an unsupported w-ZnO(0001) film (P6_3mc, 7 cation layers) (2×2 cell, with 2 × (OH⁻ added on the positive face and H⁺ added on the negative face), doped with 2 N for O and 1 O vacancy per 36 Å² cell, dopants in the outermost cation layer at the polarization's positive face) was studied in r2SCAN on r2SCAN+rVV10 geometries (remark: the same calculation in r2SCAN+rVV10 missed its lab check; unsure, as the film's gap is nearly or fully closed in r2SCAN+rVV10 with the dopants in the middle), where its segregation energy (mid-slab reference, negative values favourable) equals -1.951 eV per N.
a shorted capacitor of wurtzite Al0.67Sc0.33N (0001) between Ti-ended TiN(111) electrodes (8 cation planes thick, ordered alloy with zigzag chains of the rarer cation, rock-salt TiN strained to fit the film, single domain, with Mg in place of all the outermost cations at its top interface, polarized away from the top interface) was studied in LDA on r2SCAN+rVV10 geometries (remark: the same calculation in HSE06 missed its lab check; the electrode is strained by up to 5.6%), where its electron barrier Φe at the interface with negative bound polarization charge equals 1.32 eV, its conduction-band offset from the electrode Fermi level (P toward the interface) equals 1.39 eV, its hole Schottky barrier height with polarization pointing away from the interface equals 1.47 eV and its φBp at the interface where P points from the film into the electrode equals 1.40 eV.